First-principles data

PBEsol + defect scattering theory predicts that off-center N on the Si site in NbSi2 (P6222, hexagonal) (remark: not checked against measurements) has a direction-averaged residual resistivity per atomic percent in the dilute limit of 67.9 μΩ cm per at.%.

RPBE + defect scattering theory predicts that the defect formed when C substituted on the Ca site rearranges in CaSi2 (R-3m, rhombohedral) (remark: not checked against measurements; a host atom left its site as it relaxed) has a direction-averaged residual resistivity per atomic percent in the dilute limit of 117 μΩ cm per at.%.

PBEsol + defect scattering theory gives interstitial O next to a vacancy of Al in Al5Mo (R-3c) (vacancy on the 12c Al site, in a hole beside the vacant site) (remark: not checked against measurements) a direction-averaged residual resistivity per atomic percent in the dilute limit of 28.1 μΩ cm per at.%.

LAK + defect scattering theory gives interstitial O paired with a missing Al atom in WAl5 (P6322, hexagonal) (vacant Al 6g position) (remark: not checked against measurements; only the initial slope, as a whole at.% may add far less) a direction-averaged residual resistivity per atomic percent in the dilute limit of 19.7 μΩ cm per at.%.

PBEsol + defect scattering theory gives interstitial O next to a vacancy of Al in Al3Li (Pm-3m) (remark: not checked against measurements) a Δρ0/c in the dilute limit of 11.7 μΩ cm per at.%.

r²SCAN + defect scattering theory gives interstitial O paired with a missing Zr atom in ZrAl3 (Pm-3m, cubic) (remark: not checked against measurements) a Δρ0/c in the dilute limit of 18.4 μΩ cm per at.%.

PBEsol + defect scattering theory gives interstitial N paired with a missing Sc atom in ScAl2 (Fd-3m, cubic) (in a hole beside the vacant site) (remark: not checked against measurements) a Δρ0/c in the dilute limit of 46.4 μΩ cm per at.%.

LAK + defect scattering theory gives one extra Al atom in Al2Cu (I4/mcm, tetragonal) (having replaced one Cu by kick-out, that Cu pushed off its site) (remark: not checked against measurements; less reliable, as a host atom has left its site) a direction-averaged residual resistivity per atomic percent in the dilute limit of 5.64 μΩ cm per at.%.

LAK + defect scattering theory predicts that N at a vacancy of Cu near Cu on Al's site in AlCu (C2/m, monoclinic) (replacing one 4i Al atom whose nearest neighbor is Cu at 2.50 Å, cell with β = 125°) (remark: not checked against measurements) has a direction-averaged residual resistivity per atomic percent in the dilute limit of 26.3 μΩ cm per at.%.

r²SCAN + defect scattering theory predicts that interstitial N next to a vacancy of Rh in Rh (Fm-3m) has a Δρ0/c in the dilute limit of 4.71 μΩ cm per at.%.

RPBE + defect scattering theory predicts that O at a vacancy of Au near Au on Al's site in AlAu (P21/m, monoclinic) (replacing one 2e Al atom whose nearest neighbor is Au at 2.61 Å, cell with β = 92°) (remark: not checked against measurements; less reliable, as a host atom has left its site; may depend on the cell's size) has a direction-averaged residual resistivity per atomic percent in the dilute limit of 28.4 μΩ cm per at.%.

RPBE + defect scattering theory gives interstitial O paired with a missing Lu atom in LuAl3 (Pm-3m, cubic) (remark: not checked against measurements) a Δρ0/c in the dilute limit of 22.6 μΩ cm per at.%.

RPBE + defect scattering theory gives interstitial N paired with a missing Zr atom in Zr2Si (I4/mcm, tetragonal) (remark: not checked against measurements) a direction-averaged residual resistivity per atomic percent in the dilute limit of 64.7 μΩ cm per at.%.

RPBE + defect scattering theory predicts that Sn on Si's site near Si on Co's site in CoSi2 (Fm-3m) (remark: not checked against measurements) has a Δρ0/c in the dilute limit of 8.16 μΩ cm per at.%.

RPBE + defect scattering theory predicts that one extra Al atom in NiAl3 (Pnma, orthorhombic) (having replaced one Ni by kick-out, that Ni pushed off its site) (remark: not checked against measurements; less reliable, as a host atom has left its site) has a direction-averaged residual resistivity per atomic percent in the dilute limit of 18.4 μΩ cm per at.%.

LAK + defect scattering theory gives O at a vacancy of Pt near Pt on Al's site in AlPt (P213, cubic) (remark: not checked against measurements; only the initial slope, as a whole at.% may add far less) a Δρ0/c in the dilute limit of 204 μΩ cm per at.%.

RPBE + defect scattering theory gives Cl on Si's site near Si on Ni's site in NiSi (Pnma, orthorhombic) (remark: not checked against measurements; another form has nearly the same energy) a direction-averaged residual resistivity per atomic percent in the dilute limit of 40.5 μΩ cm per at.%.

LAK + defect scattering theory predicts that interstitial O paired with a missing Al atom in Al3Pt2 (P-3m1, trigonal) (V_Al at Wyckoff 2d) (remark: not checked against measurements; only metastable, as the same atoms are lower as a pair) has a direction-averaged residual resistivity per atomic percent in the dilute limit of 32.2 μΩ cm per at.%.

r²SCAN + defect scattering theory gives one extra Nb atom in NbAl3 (I4/mmm, tetragonal) (on the Al sublattice, displacing the host Al, D0_22 type) (remark: not checked against measurements; only the initial slope, as a whole at.% may add far less; less reliable, as a host atom has left its site; may not be converged with the cell's size) a direction-averaged residual resistivity per atomic percent in the dilute limit of 426 μΩ cm per at.%, a dilute-limit defect resistivity per at.% for current along a of 440 μΩ cm per at.% and a specific residual resistivity along the c axis (dilute limit) of 397 μΩ cm per at.%.

LAK + defect scattering theory gives interstitial O paired with a missing Al atom in Al2Pt (Fm-3m, cubic) (remark: not checked against measurements; a host atom left its site as it relaxed; spin-orbit coupling would change it; only metastable, as the same atoms are lower as a pair; another form has nearly the same energy) a Δρ0/c in the dilute limit of 14.2 μΩ cm per at.%.

r²SCAN + defect scattering theory gives interstitial C paired with a missing Si atom in PdSi (Pnma, orthorhombic) (remark: not checked against measurements; another form may be the real one; only metastable, as the same atoms are lower as a pair) a direction-averaged residual resistivity per atomic percent in the dilute limit of 35.4 μΩ cm per at.%, a dilute-limit defect resistivity per at.% for current along a of 26.6 μΩ cm per at.%, a dilute-limit defect resistivity per at.% for current along b of 34.3 μΩ cm per at.% and a specific residual resistivity along the c axis (dilute limit) of 45.4 μΩ cm per at.%.